DFT (PBE) predicts that the (11-20) surface of CdZn2Te3 (P3m1) (4.5 Å film) has an ionization potential of 5.4 eV.

DFT-LDA predicts that a 2D sheet of SnSeS has an ionization potential of 6.3 eV.

rev-vdW-DF2 gives a 2D sheet of boron phosphide (P6_3/mmc) (3 layers) an ionization potential of 5.3 eV.

PBE+D3 gives a 2D sheet of Bi4S3Te3 (C2/m) (2 layers) an ionization potential of 5.1 eV.

DFT (PBE) predicts that yttrium oxide(010) surface (Pbcn) (5.8 Å film) has an ionization potential of 5.4 eV.

AM05 predicts that K5Cl3Br2(11-20) surface (R-3m) (4.5 Å film) has an ionization potential of 5.6 eV.

DFT (PBEsol) gives Cd2SSe(11-20) surface (R3m) (8.4 Å film) an ionization potential of 5.8 eV.

SCAN gives Ge4Si3C(010) surface (Cm) (9.4 Å film) an ionization potential of 5.0 eV.

DFT-LDA gives the (11-20) surface of In2GaSb3 (P3m1) (9.0 Å film) an ionization potential of 4.6 eV.

DFT (PBEsol) gives a 2D sheet of SnPtSeS3 an ionization potential of 5.7 eV.

PBE0@PBE gives a 2D sheet of cadmium chloride (P-4m2) (2 layers) an ionization potential of 9.3 eV.

LAK gives zinc blende SiGe(110) surface (F-43m) (15.7 Å film, hydrogen-capped) an ionization potential of 4.7 eV.